- Zr diffusion in the Σ9 symmetric tilt grain boundary of fcc Cu with (221) boundary plane and [1-10] tilt axis: RPBE (remark: the same calculation in r2SCAN missed its lab check) migration energy of the Zr–vacancy pair on Cu sites along [1-10] 0.83 eV, Zr interstitial(cy) migration barrier along [11-4] 0.95 eV